Computed values

HSE06 on r2SCAN geometries predicts that an O atom (bonded to 3 Zn; to 1 In and 3 Zn without the defect; 3.65 Å from the defect) at an O vacancy (charge 0; the missing O was bonded to 1 In, 1 Ga and 2 Zn; nearest metals Ga at 1.8 Å, In at 2.3 Å, Zn at 2.5 Å, Zn at 2.5 Å and Zn at 3.2 Å) in amorphous InGaZnO4 (a-InGaZnO4) (remark: such values missed their lab check; a learned potential made the glass) has a ¹⁷O QCC (C_Q) of 4.23 MHz.